Calculated properties

When the reaction O-SbCl2* + H → O-SbCl* + HCl (ligand's removal by a hydrogen atom; following O-H* + SbCl3 → O-SbCl2* + HCl; the grafted Sb is bonded to one O of the surface) on α-cristobalite SiO2(101) with 4.9 single silanols per nm² (1.63 nm² cell) is calculated with ωB97M-V//r2SCAN+rVV10 with a CCSD(T) cluster correction (remark: not checked against measurements), the transition-state energy relative to the adsorbed state is 0.27 eV, the TS energy vs. separated reactants is 0.28 eV, the activation energy of the reverse reaction starting from the adsorbed products is 1.39 eV and the ΔE‡_overall, largest rise from any state to a subsequent one, desorption step included is 0.36 eV. We ran rev-vdW-DF2//r2SCAN+rVV10 on the reaction SiCl3* → SiCl2* + Cl* (decomposition of an adsorbed fragment; the group's Cl moves to a surface Si atom that is two bonds from its site, and its Si atom bonds to a surface Si atom that is bonded to its site) at two neighbouring rebonded atoms at a step's foot (Si-SiCl3 and Si-Cl) on otherwise clean, 2×1-reconstructed (001) face of silicon with rebonded steps of type SB (4.73 nm² surface cell) (remark: r2SCAN+rVV10 missed its lab check on barriers; a bare dimer is flat rather than buckled in some state; its electronic state is in doubt; the steps were kept buckled, though a level form with spins is lower in some methods) and found that its E$_{a}$ is 0.58 eV and its reverse reaction barrier is 1.14 eV. When the reaction N-H* + Cu(dmap)2 → N-Cu(dmap)* + Hdmap (first ligand exchange; dmap = 1-dimethylamino-2-propoxo) on β-Si$_{3}$N$_{4}$ (0001) surface with NH$_{2}$ and NH densities of 6.0 and 6.0 nm⁻², respectively (1.50 nm² surface cell) is calculated with rev-vdW-DF2//r2SCAN+rVV10 (remark: r2SCAN+rVV10 missed its lab check on barriers), the transition-state energy relative to the adsorbed state is 0.98 eV, the TS energy vs. separated reactants is 0.21 eV, the activation energy of the reverse reaction starting from the adsorbed products is 0.06 eV and the ΔE‡_overall, largest rise from any state to a subsequent one, desorption step included is 1.19 eV. We ran r2SCAN+rVV10 on the etch step (*Ge)SiH3 + H(g) → *Ge• + SiH4(g) (H• breaking the last Si-Ge back bond, from the Si side) on H-terminated Ge(111) with one H per top-layer Ge atom (1.25 nm² surface cell) (remark: this method missed its lab check on barriers; no saddle was found; semilocal DFT tends to lower or remove radicals' barriers) and found that its activation barrier from the start of the path is 0.00 eV and its max_(i<j) (E$_{j}$ − E$_{i}$) along the reaction path, including desorption is 0.17 eV.